Calculated properties

## Mg5CrSe6 in C2/m
r2SCAN shifted to the HSE06 gap results
principal index of refraction at λ = 589 nm with vibration direction 30° from c: 2.27
RI at 589 nm (along b): 2.38
index of refraction at 589 nm along a principal axis tilted 11° from a: 2.51

## C12H8Br2O2S in C2/c
r2SCAN+rVV10 shifted to the HSE06 gap results
RI at 589 nm (along b): 1.80
principal index of refraction at λ = 589 nm with vibration direction 6° from c: 1.88
principal refractive index at 589 nm (axis close to the bc-plane normal): 1.95